Simulation summary

compound; space group; method; result
In6Al12CN17; Cm, monoclinic; r²SCAN; "cell parameter a 12.06 Å; unit-cell parameter b 9.648 Å; c 7.778 Å"
alpha-germanium(IV) nitride; -; revPBE; "computed widest DOS gap near the Fermi level E_F 2.400 eV; computed E_gap (HOMO-LUMO) 2.400 eV"